Computed values

hydroxylated monoclinic ZrO2(-111) surface bearing 4.5 bridging OH per nm², reaction O-Zr(NEt2)3* + H2O → O-Zr(NEt2)2(OH)* + HNEt2 (co-reactant's ligand exchange; following O-H* + Zr(NEt2)4 → O-Zr(NEt2)3* + HNEt2; the grafted Zr is bonded to two O of the surface), cell area 1.33 nm²
functional: r2SCAN+rVV10
remark: charges from the smooth valence density
net Bader charge of the reacting Zr at the TS: 2.49 e
net Bader charge of the reacting N at the TS: -1.28 e
net Bader charge of the reacting O at the TS: -1.28 e
net Bader charge of the reacting H at the TS: 0.57 e